DFT results

formula & symmetry & functional & formation enthalpy [eV atom⁻¹] \\
\hline
LuY2O4Br & R-3m & HSE06 & -3.36 \\
ThGe2O6 & P63/mcm & r²SCAN & -2.60 \\
CsCdAs & Cmcm & r2SCAN+rVV10 & -0.41 \\
Zr2VFe3 & P63/mmc & r²SCAN & -0.14 \\
NiReF6 & Pn-3 & r2SCAN+U & -2.32 \\
BaLaMn2O6 & R-3 & PBE+U & -2.62 \\
LuAgTe2 & P-3m1 & r2SCAN+rVV10 & -1.00 \\
Y6Ni16Si7 & Fm-3m & r²SCAN & -0.66 \\